Computed values

At the r2SCAN+rVV10 level, MoO2Cl2 adsorbed on a full inhibitor layer of butylphosphonic acid (bound by BuPO3H2 → PC4H10O3* + ½ H2; 5.4 per nm²), less one molecule per cell, on clean tungsten (110) surface (1.48 nm² surface unit cell) (remark: not checked against measurements; it binds more strongly between the inhibitors; the adsorbed precursor is ionized, so this holds only at about one per cell; the reference layer relaxed to a lower form) shows a molecular ΔE_ads (negative for binding) of -1.49 eV. At the ωB97X-D3(BJ) level, gaseous ZnBr (name: zinc monobromide) shows an interatomic distance d(Zn-Br) of 2.297 angstrom. According to CCSD(T)//ωB97X-D3(BJ), the loss of one Sr atom from Sr(OH) to give OH in the gas phase (remark: not checked against measurements) has a D_0 of 4.03 eV. According to r2SCAN+rVV10, one CO molecule in organosilicate glass (SiCOH) with two methyl groups to three Si (modelled as Si27C18O45H54) (at one cell's bottleneck, centred 1.86 Å from the nearest atom of the undisturbed glass, closest contact C to H 2.44 Å) (remark: not checked against measurements; the glass is a bond-switching model) has an E_TS − E_gas for permeation (TS: highest point of the easiest path through the glass, gas: free-gas reference state) of 0.13 eV, a diffusion energy barrier ΔE_diff (top of the easiest pathway through the glass, with the lowest-energy site as zero) of 0.40 eV and a zero-point vibrational energy correction to the permeation barrier height of 0.03 eV. According to DD-r2SCAN, a silicon vacancy defect (Vac(Si)) in sinoite (Si2N2O) (total magnetization (μB): 0 for q = -2, 1 for q = -3, metastable minimum for q = -3) (remark: a lower electronic state was found; such values missed their lab check) has a Franck–Condon shift d_FC in charge state -2, from the geometry of charge state -3 of 2.84 eV and a Franck–Condon shift d_FC in charge state -3, from the geometry of charge state -2 of 3.82 eV. According to PBEsol with spin–orbit coupling + Landauer transport, the Σ11 (995)/(-3 -3 13)[1-10] asymmetric tilt grain boundary in fcc Ir (remark: the same calculation in r2SCAN missed its lab check) has a RA product of 0.568 fΩ m², a 1 − T̄ for electrons incident from the (995) grain (T̄ = mean transmission probability) of 50.9 %, a 1 − T̄ for electrons incident from the (-3 -3 13) grain (T̄ = mean transmission probability) of 53.0 % and a Landauer conductance divided by cross-sectional area of 0.9137 ×10¹⁵ S/m². According to binary-encounter-Bethe (BEB) theory on Hartree-Fock orbitals with an ωB97M-V threshold, gaseous Si(SiCl3)Cl (name: chloro(trichlorosilyl)silicon) (remark: not checked against measurements) has a maximum total electron ionization cross section σ_max of 17.8 Å² and an electron energy at the peak of the ionisation cross section of 67 eV. At the CCSD(T)//ωB97X-D3(BJ) level, the reaction HCNH(g) + e⁻ → HCN⁺(g) + H⁻(g) + e⁻ (parent molecule: iminomethyl radical) (remark: not checked against measurements) shows a thermochemical threshold E_th(0 K) of 13.54 eV.